DFT results

r2SCAN+rVV10 gives tellurium incorporated on the iodine sublattice (Te_I) (4-fold site) in triclinic rubidium manganese iodide RbMnI3 in P-1 (substituted fraction x = 1/18) a net spin magnetisation per cell of 1 μB and a maximum atom-resolved spin moment of 4.485 μB. DFT-PBEsol gives the neutral nitrogen vacancy (V_N) (site 2 of 3) in monoclinic barium zirconium tungsten nitride BaZrWN4 in P2_1/m (28 atoms/cell) (remark: doubtful: the moment doesn't fit the electron count, so bands are partly filled on this k-mesh) a net spin magnetisation per cell of 0.809 μB and a maximum atom-resolved spin moment of 0.076 μB. DFT-PBEsol predicts that the neutral sodium vacancy (V_Na) (site 2 of 2) in rhombohedral sodium lanthanum thallium iodide Na2LaTlI6 in R3 (30 atoms/cell) (remark: doubtful: the moment doesn't fit the electron count, so bands are partly filled on this k-mesh) has a net spin magnetisation per cell of 0.555 μB and a maximum atom-resolved spin moment of 0.102 μB. DFT-HSE06 gives V substituting for Se in MgSeO4 in I-4 (1 in 8) a net spin magnetisation per cell of 1 μB and a maximum atom-resolved spin moment of 0.265 μB. DFT-r2SCAN predicts that Ni substituting for In in InN in F-43m (6.25% Ni) has a net spin magnetisation per cell of 2.926 μB and a maximum atom-resolved spin moment of 1.749 μB. MS2 gives neutral antisite gallium on the arsenic sublattice (Ga_As) (next to 2 Al and 2 Ga) in monoclinic GaAl5P4As2 in Cm (36 atoms/cell) (remark: doubtful: the moment doesn't fit the electron count, so bands are partly filled on this k-mesh) a net spin magnetisation per cell of 0.999 μB and a maximum atom-resolved spin moment of 0.189 μB. DFT-PBEsol predicts that the neutral mercury vacancy (V_Hg) in monoclinic cadmium mercury selenide Cd2HgSe3 in P2_1 (24 atoms/cell) (remark: doubtful) has a net spin magnetisation per cell of 0.416 μB and a maximum atom-resolved spin moment of 0.059 μB. r2SCAN+D3(BJ) gives monoclinic CuAsF5 in C2/c a net spin magnetisation per cell of 4 μB and a maximum atom-resolved spin moment of 0.788 μB. DFT-PBEsol gives cobalt incorporated on the vanadium sublattice (Co_V) in alpha-Zn3V2O8 (substituted fraction x = 1/4) a net spin magnetisation per cell of 4 μB and a maximum atom-resolved spin moment of 2.268 μB. DFT-r2SCAN gives the neutral indium vacancy (V_In) (site 1 of 3) in rhombohedral yttrium scandium indium nitride Y2Sc2In3N7 in R3m (42 atoms/cell) (remark: doubtful: the moment doesn't fit the electron count, so bands are partly filled on this k-mesh) a net spin magnetisation per cell of 2 μB and a maximum atom-resolved spin moment of 0.375 μB. DFT-r2SCAN gives gallium incorporated on the cadmium sublattice (Ga_Cd) (next to 4 Te) in monoclinic Cd2Zn3S2Te3 in Cm (substituted fraction x = 1/6) (remark: doubtful: the moment doesn't fit the electron count, so bands are partly filled on this k-mesh) a net spin magnetisation per cell of 0.778 μB and a maximum atom-resolved spin moment of 0.174 μB. TASK predicts that O substituting for Cl (site 3 of 3) in AtCl3 in Cmc21 (1 in 24) has a net spin magnetisation per cell of 1.006 μB and a maximum atom-resolved spin moment of 0.422 μB. r2SCAN+rVV10 predicts that Fe substituting for Cu in stannite Cu2CdGeSe4 in I-42m (1 in 8) has a net spin magnetisation per cell of 3.074 μB and a maximum atom-resolved spin moment of 2.954 μB. SOGGA predicts that cadmium incorporated on the silver sublattice (Cd_Ag) in tetragonal Rb5AgO2Te in P4/mmm (substituted fraction x = 1/4) has a net spin magnetisation per cell of 0.924 μB and a maximum atom-resolved spin moment of 0.048 μB. DFT-r2SCAN predicts that gold incorporated on the palladium sublattice (Au_Pd) in tetragonal ScPdNi2 intermetallic in P4/mmm (substituted fraction x = 1/8) (remark: doubtful) has a net spin magnetisation per cell of 4.026 μB. DFT (LDA) gives indium incorporated on the tin sublattice (In_Sn) (next to 4 S and 2 Se) in monoclinic HfSnS2Se2 in C2/m (substituted fraction x = 1/4) (remark: doubtful: the moment doesn't fit the electron count, so bands are partly filled on this k-mesh) a net spin magnetisation per cell of 0.821 μB and a maximum atom-resolved spin moment of 0.177 μB.